DFT results

With DFT (r2SCAN), we obtain for an O atom (bonded to 2 Ga and 1 Zn; 2.75 Å from the defect) at an O vacancy holding two H (charge 0; as two H on metals; the missing O was bonded to 2 In and 2 Ga; nearest metals Ga at 1.8 Å, In at 2.1 Å, Ga at 2.4 Å, In at 2.5 Å and In at 3.6 Å) in a-InGaZnO₄ (cooling rate 270 K/ps) (remark: not checked against measurements; a learned potential made the glass; with the core hole its sign may differ) an initial-state contribution to the O 1s binding energy shift from the average over O atoms in the defect-free film of 0.14 eV and an O 1s binding energy shift in the initial-state approximation, relative to the same atom without the defect of 0.07 eV.